Simulation summary

Q: What does PET-OMat-S (machine-learned potential) give for β′-TiCu4 (+1.5% biaxial strain in the (001) plane)?
A: The cell volume per atom is 12.7 Å^3/atom.

Q: What does DFT (PBEsol) give for orthorhombic Pb2Si2CGe3 [Cmm2, #35]?
A: The D(E) averaged from about 0.2 eV below to about 0.2 eV above E_F is 0.344 states/eV per atom.